VRh4Zn2In (space group P4/mmm) by DFT-r2SCAN → electrons per atom (filled shells, V 3d) 3.7, band centre from the Fermi level (filled shells, V 3d) -2.93 eV, electrons per atom (filled shells, Rh 4d) 8.5, band centre from the Fermi level (filled shells, Rh 4d) -2.93 eV, electrons per atom (filled shells, Zn 3d) 10, band centre from the Fermi level (filled shells, Zn 3d) -7.44 eV
Cs6AuH5 (cesium gold hydride) (space group C2/m) by r²SCAN+rVV10 → electrons per atom (filled shells, Cs 5p) 6.0, band centre from the valence band top (filled shells, Cs 5p) -8.40 eV, electrons per atom (filled shells, Au 5d) 9.9, band centre from the valence band top (filled shells, Au 5d) -2.39 eV, electrons per atom (filled shells, H 1s) 1.6, band centre from the valence band top (filled shells, H 1s) -0.56 eV
Ac2GeTe (space group R-3m) by r²SCAN+rVV10 → electrons per atom (filled shells, Ac 6d) 1.9, electrons per atom (filled shells, Ac 5f) 0.3, band centre from the Fermi level (filled shells, Ac 5f) -2.34 eV, electrons per atom (filled shells, Ge 4s) 1.3, band centre from the Fermi level (filled shells, Ge 4s) -6.98 eV, electrons per atom (filled shells, Ge 4p) 3.2
C17H15N3 (space group P-1) by r²SCAN+rVV10 → electrons per atom (filled shells, C 2p) 2.8, band centre from the valence band top (filled shells, C 2p) -5.18 eV, electrons per atom (filled shells, H 1s) 0.7, band centre from the valence band top (filled shells, H 1s) -5.50 eV, electrons per atom (filled shells, N 2p) 3.4, band centre from the valence band top (filled shells, N 2p) -4.44 eV
TiNiPtIn intermetallic (space group F-43m) by DFT-r2SCAN → electrons per atom (filled shells, Ti 3d) 2.8, band centre from the Fermi level (filled shells, Ti 3d) -2.46 eV, electrons per atom (filled shells, Ni 3d) 8.9, band centre from the Fermi level (filled shells, Ni 3d) -1.76 eV, electrons per atom (filled shells, Pt 5d) 8.9, band centre from the Fermi level (filled shells, Pt 5d) -4.15 eV
YNi3Al9 intermetallic (space group R32) by DFT-r2SCAN → electrons per atom (filled shells, Y 4d) 2.5, band centre from the Fermi level (filled shells, Y 4d) -2.35 eV, electrons per atom (filled shells, Ni 3d) 8.9, band centre from the Fermi level (filled shells, Ni 3d) -2.57 eV, electrons per atom (filled shells, Al 3p) 2.2, band centre from the Fermi level (filled shells, Al 3p) -3.58 eV
TiNiSi (space group F-43m) by DFT-r2SCAN → electrons per atom (filled shells, Ti 3d) 2.9, band centre from the valence band top (filled shells, Ti 3d) -1.71 eV, electrons per atom (filled shells, Ni 3d) 8.8, band centre from the valence band top (filled shells, Ni 3d) -2.41 eV, electrons per atom (filled shells, Si 3p) 3.3, band centre from the valence band top (filled shells, Si 3p) -2.66 eV
Ba2PtIrN2 (barium platinum iridium nitride) (space group Pmmm) by DFT-r2SCAN → electrons per atom (filled shells, N 2p) 4.2, band centre from the Fermi level (filled shells, N 2p) -4.43 eV
C13H15FN2O2 (space group C2/c) by r²SCAN+rVV10 → electrons per atom (filled shells, C 2p) 2.7, band centre from the valence band top (filled shells, C 2p) -5.06 eV, electrons per atom (filled shells, H 1s) 0.6, band centre from the valence band top (filled shells, H 1s) -6.49 eV, electrons per atom (filled shells, O 2p) 5.0, band centre from the valence band top (filled shells, O 2p) -4.01 eV
SrCoF6 (strontium cobalt fluoride) (space group C2/m) by r²SCAN+U → electrons per atom (filled shells, Co 3d) 6.7, band centre from the valence band top (filled shells, Co 3d) -3.57 eV, electrons per atom (filled shells, F 2p) 5.6, band centre from the valence band top (filled shells, F 2p) -2.21 eV
LaNi2GaP (lanthanum nickel gallium phosphide) (space group P4/nmm) by DFT-r2SCAN → electrons per atom (filled shells, Ga 4s) 1.1, band centre from the Fermi level (filled shells, Ga 4s) -6.50 eV, electrons per atom (filled shells, Ga 4p) 2.3, band centre from the Fermi level (filled shells, Ga 4p) -3.06 eV, electrons per atom (filled shells, P 3p) 3.8, band centre from the Fermi level (filled shells, P 3p) -4.14 eV
Ba6Sr2RhAu intermetallic (space group Fm-3m) by DFT-r2SCAN → electrons per atom (filled shells, Ba 5p) 6.0, band centre from the Fermi level (filled shells, Ba 5p) -14.29 eV, electrons per atom (filled shells, Rh 4d) 9.1, band centre from the Fermi level (filled shells, Rh 4d) -1.83 eV, electrons per atom (filled shells, Au 5d) 9.9, band centre from the Fermi level (filled shells, Au 5d) -4.70 eV